Formula & Case & Theory & Remark & Hf 4f7/2 binding energy (referenced to the vacuum level of the adsorbate-free surface, calibrated to one measured line) [eV] \\
\hline
amorphous HfO$_2$ with 6.7 F atoms/nm² & surface Hf atom (bonded to 3 O and 3 F, and to S of the adsorbate; 2.7 Å below the adsorbate-free surface's top heavy atom) beside intact adsorbed EtSH, adsorbed at a surface density of 0.84 × 10¹⁴ per cm² & r2SCAN ΔSCF on r2SCAN+rVV10 geometries & its lab check passed, but had no case like this; one small patch, and a learned potential made the glass; the surface is metastable, as it has a lower form; its calibration, in a metal, may not carry over; less sure for a transition metal in a compound & 22.50 \\